{"compound": "AgCuIn4", "space_group": "I422", "method": "DFT-PBEsol", "remark": "without LO-TO splitting", "top optical phonon [cm-1]": 192}